Computed values

According to hybrid DFT (HSE06), AlAu2 [Cmc2_1] (remark: doubtful: it relaxed to a cell whose proportions differ from the given one's by over 8%) has a density of states within about 0.2 eV of the Fermi level of 0.245 states/eV per atom.